| formula | symmetry | system | method | result |
|---|---|---|---|---|
| ZrPdSi | Pnma | conduction electrons | HSE06 with spin–orbit coupling | highest power factor over relaxation time (300 K) 2.6 ×10¹⁰ W/(m K² s); highest power factor over relaxation time (600 K) 13 ×10¹⁰ W/(m K² s); highest power factor over relaxation time (900 K) 25 ×10¹⁰ W/(m K² s) |
| In4GeSb2Te | I-42m | holes | HSE06 with spin–orbit coupling | highest power factor over relaxation time (with a coefficient of at least 100 microvolt per K, 600 K) 14 ×10¹⁰ W/(m K² s); highest power factor over relaxation time (with a coefficient of at least 100 microvolt per K, 900 K) 31 ×10¹⁰ W/(m K² s) |